{"compound": "LiRhS2", "space_group": "P-3m1", "method": "r²SCAN", "enthalpy of formation [eV atom⁻¹]": -0.97}
{"compound": "MgGeO3 (magnesium metagermanate)", "space_group": "Pbca", "experimental value": "MgGeO3 (phase not stated): formation enthalpy -1208.3 kJ/mol, or -2.5046 eV/atom (298 K)", "method": "LDA", "enthalpy of formation [eV atom⁻¹]": -2.45}
{"compound": "ZnAlSbTe", "space_group": "R3m", "method": "r²SCAN", "enthalpy of formation [eV atom⁻¹]": -0.41}
{"compound": "Y2SiSe", "space_group": "Cmcm", "method": "r²SCAN", "enthalpy of formation [eV atom⁻¹]": -1.48}
{"compound": "MgCdZn2S4", "space_group": "Pc", "method": "r²SCAN", "enthalpy of formation [eV atom⁻¹]": -1.10}
{"compound": "ZnMn2S4", "space_group": "Fd-3m", "method": "r²SCAN", "enthalpy of formation [eV atom⁻¹]": -0.90}
{"compound": "CeRu2Si2", "space_group": "I4/mmm", "method": "r2SCAN+rVV10", "enthalpy of formation [eV atom⁻¹]": -0.93}
{"compound": "NaBrF4 (sodium tetrafluoridobromate(III))", "space_group": "I4/mcm", "method": "HSE06+D3", "enthalpy of formation [eV atom⁻¹]": -1.60}
{"compound": "Mn2(PO4)F", "space_group": "C2/c", "method": "r2SCAN+U", "enthalpy of formation [eV atom⁻¹]": -2.57}
{"compound": "Ti3BiTe", "space_group": "P4/nmm", "method": "r²SCAN", "enthalpy of formation [eV atom⁻¹]": -0.38}
{"compound": "KSn2", "space_group": "P63/mmc", "method": "r²SCAN", "enthalpy of formation [eV atom⁻¹]": -0.21}
{"compound": "SrZn2BeO4", "space_group": "I-42m", "method": "r²SCAN", "enthalpy of formation [eV atom⁻¹]": -2.22}
{"compound": "NaGaO2 (sodium metagallate)", "space_group": "R-3m", "method": "r2SCANh", "enthalpy of formation [eV atom⁻¹]": -2.06}
{"compound": "NO3Br (bromine mononitrate)", "space_group": "P212121", "method": "r2SCAN+D4", "enthalpy of formation [eV atom⁻¹]": -0.10}
{"compound": "HfTi2C3", "space_group": "P-3m1", "system": "ISPIN = 1", "method": "r²SCAN", "enthalpy of formation [eV atom⁻¹]": -0.97}
{"compound": "La3Ni2Ga3", "space_group": "C2/m", "method": "r²SCAN", "enthalpy of formation [eV atom⁻¹]": -0.59}
{"compound": "Mg11Mn2O13", "space_group": "Immm", "method": "r2SCAN+U", "enthalpy of formation [eV atom⁻¹]": -2.87}
{"compound": "CaV2O6 (calcium metavanadate)", "space_group": "C2/m", "experimental value": "formation enthalpy -2330 kJ/mol, or -2.683 eV/atom (298 K)", "method": "r2SCAN+U", "enthalpy of formation [eV atom⁻¹]": -2.69}
{"compound": "DyICl2", "space_group": "Cmcm", "method": "optB88-vdW", "enthalpy of formation [eV atom⁻¹]": -2.16}
{"compound": "PbGeS2", "space_group": "Pmc21", "method": "r2SCAN+rVV10", "enthalpy of formation [eV atom⁻¹]": -0.48}
{"compound": "Al3AsSe3", "space_group": "Cm", "method": "r²SCAN", "enthalpy of formation [eV atom⁻¹]": -0.89}
{"compound": "Cd5SeS4", "space_group": "R3m", "method": "r2SCAN+rVV10", "enthalpy of formation [eV atom⁻¹]": -0.77}
{"compound": "Hg3ZrSe2Br6", "space_group": "P21/c", "method": "r2SCAN+rVV10", "enthalpy of formation [eV atom⁻¹]": -0.93}
{"compound": "Nb2Te", "space_group": "P4/nmm", "method": "r2SCAN+D4", "enthalpy of formation [eV atom⁻¹]": -0.35}